Calculated properties

SG4 predicts that AlGaSSe2 [P43] has a theoretical band gap of 2.21 eV.
vdW-DF-C09 predicts that the gold indium sulfide Au5InS4 [P-1] (on the lattice of Au5BiS4) (remark: doubtful: so small a gap may close between the k-points) has a theoretical band gap of 0.05 eV.
PBE0 gives Cd4MgHgBe2Te8 [Imm2] (+1.2% shear strain between [001] and [010]) a theoretical band gap of 2.34 eV.
GLLB-SC gives a free-standing 2D crystal of BiGeScTe4 (+0.5% biaxial strain in its plane) a theoretical band gap of 1.54 eV.
DFT-LDA gives As3Ga4InP2 [Imm2] a theoretical band gap of 0.46 eV.
HSE06+D3(BJ) gives C14H4S12 [P-1] (-1.2% biaxial strain in the (010) plane) a theoretical band gap of 1.90 eV.
MS0 gives SSn7Te6 [C2/m] (on the lattice of Pb7STe6) (remark: doubtful: the gap is so narrow that the bands may be crossed or inverted) a theoretical band gap of 0.12 eV.
GW (G0W0 from r²SCAN) gives YCu2BiO2Se2 [Cmm2] a theoretical band gap of 1.76 eV.
B3LYP gives Bi7PS12 [Pm] a theoretical band gap of 1.86 eV.
HSE06 hybrid DFT gives N2Se2Sr5 [C2/m] (-1.5% biaxial strain in the (001) plane) a theoretical band gap of 1.56 eV.
CAM-B3LYP predicts that the calcium nickel fluoride CaNiF5 [Immm] has a theoretical band gap of 6.45 eV.
HSE06 hybrid DFT predicts that Mg3SnSi2O8 [C2/m] (-1% biaxial strain in the (100) plane) has a theoretical band gap of 3.16 eV.